Simulation summary

Formula & Case & Functional & Remark & Al 2p3/2 relative binding energy (substrate line set to zero) [eV] \\
\hline
F/a-Al$_{2}$O$_{3}$ at 7.2 F atoms nm⁻² & surface Al atom (bonded to F and 4 O, and to O of the adsorbate; 1.8 Å below the adsorbate-free surface's top heavy atom) beside intact adsorbed CoCp(CO)2, 0.90 nm⁻² coverage & PBEsol ΔSCF on r²SCAN+rVV10 geometries & its lab check passed, but had no case like this; one small patch, and a learned potential made the glass; the surface is metastable, as it has a lower form; a bond of the surface opens & 0.54 \\